First-principles data

gaseous HfCl4(OMe2), name: tetrachloro(dimethyl ether)hafnium / ωB97M-V//ωB97X-D3(BJ) / E(cation//cation) − E(cation//neutral): -1.13 eV / anion relaxation energy (E$_{relaxed}$ − E$_{neutral}$ geometry): -0.39 eV
Sb substituting for one Ta atom at a depth of 4.0 Å in Al-terminated Al$_3$Ta(110), antimony relaxes away from the ideal site / RPBE on rescaled rev-vdW-DF2 geometries (remark: the same calculation in rev-vdW-DF2 missed its lab check on pure metals) / ΔE$_{sub}$ (Sb from SbH$_3$(g) − 3/2 H$_2$(g), Ta to Ta(s)): 1.92 eV
amorphous SiO$_2$ with 4.1 OH/nm², reaction O-[C2H6ClSi]* + MoCl5 → O-MoCl4* + [C2H6ClSi]Cl at a full inhibitor layer of dichlorodimethylsilane (bound by SiMe2Cl2 + H* → SiC2H6Cl* + HCl; 2.8 per nm²), lateral cell area: 1.45 nm² / r2SCAN+rVV10 (remark: an unconfirmed saddle; one patch of a glass that a learned potential made; the slab has a lower form) / TS bond length of the reacting Si–Cl pair: 2.27 Å / TS bond length of the reacting Mo–O pair: 2.87 Å / TS bond length of the reacting Si–O pair: 1.83 Å / TS bond length of the reacting Mo–Cl pair: 2.44 Å
anatase TiO$_2$ co-doped with 1 Sc on Ti and 1 F on O sites per 8 formula units, lowest arrangement found, stress-free, space group Cmm2 / DFT (PBEsol) (remark: not checked against measurements) / lowest optical phonon frequency at q = 0 (24-atom cell, no non-analytic correction): 64 cm^-1 / frequency of the highest zone-center optical mode (24 atoms per cell, no LO/TO splitting): 827 cm^-1
Dy2O3 (space group Ia-3), interstitial Si, with the pure elements as reservoirs / HSE06 hybrid DFT (remark: a lower state may be missing; the guest's 4f shell is frozen; not checked against measurements) / midgap formation energy: 0.42 eV / most stable charge state with the Fermi level at midgap: 4 e / formation energy in the +4 charge state with the Fermi level at the valence band maximum: -10.52 eV / formation energy in the +2 charge state with the Fermi level at the valence band maximum: -3.80 eV / formation energy in the 0 charge state with the Fermi level at the valence band maximum: 4.74 eV
amorphous In-Ga-Zn oxide (In:Ga:Zn = 1:4:1), Ga atom (neighbours O at 1.79, 1.85, 1.87 and 2.00 Å; nearest metal Ga at 2.91 Å; 3.93 Å from the defect) at an O vacancy (charge +1; the missing O was bonded to 3 Ga; nearest metals Ga at 1.7 Å, Ga at 1.9 Å, Ga at 2.6 Å, Zn at 3.4 Å and Ga at 3.4 Å) / r2SCAN meta-GGA (remark: not checked against measurements; a learned potential made the glass; this method's Ga and In couplings were 30 to 70% too small in two measured radicals; the isotropic part lacks core polarization; this form is never the stable one in HSE06) / A$_{iso}$(⁶⁹Ga): -25.8 MHz / smallest-magnitude principal value of the ⁶⁹Ga hyperfine tensor: -25.2 MHz / principal value of A(⁶⁹Ga) with the second-largest magnitude: -25.5 MHz / largest-magnitude principal component of the gallium-69 hyperfine interaction: -26.8 MHz
Pt (111), bare, reaction MoO2Cl2 → MoO2Cl* + Cl* at a full inhibitor layer of 3-hexyne (bound by hexyne → C6H9* + ½ H2; 3.0 per nm²), lateral cell area: 1.67 nm² / r2SCAN+rVV10 (remark: not checked against measurements; an unconfirmed saddle) / saddle-point energy relative to the isolated reactants: 1.36 eV / activation barrier from the adsorbed state: 2.09 eV / TS energy on the inhibited surface relative to that on the uninhibited surface, each at its best site: 2.96 eV
monoclinic hafnium dioxide, substitutional Ir impurity at the Hf site, spin-polarized, total moment 1 μB at charge state 0 and 0 μB at charge state -1 / HSE06 hybrid DFT (remark: the host also self-traps holes; such values missed their lab check) / free-to-bound emission linewidth at 0 K (hole capture in charge state -1): 0.50 eV